single oxygen vacancy flanked by 2 N that substitute for 2 O, near the interface of amorphous SiO2 on amorphous InGaZnO4, 1.3 Å into the amorphous InGaZnO4 from interface 1; r²SCAN (remark: one site in one model; the glass itself may hold the carrier; the defect moves or rebonds away from this site; includes a wider rearrangement of the stack; an unsure charge correction; the same calculation in HSE06 missed its lab check); +3/+2 trap level above the valence band edge of amorphous InGaZnO4 0.65 eV
single oxygen vacancy flanked by 2 N that substitute for 2 O, near the interface of amorphous Al2O3 on amorphous InGaZnO4, 5.1 Å into the amorphous Al2O3 from interface 1; HISS (remark: one site in one model; a metastable level in HSE06; the glass itself may hold the carrier; the defect moves or rebonds away from this site; includes a wider rearrangement of the stack; the same calculation in HSE06 missed its lab check); +2/+1 trap level above the valence band edge of amorphous InGaZnO4 3.09 eV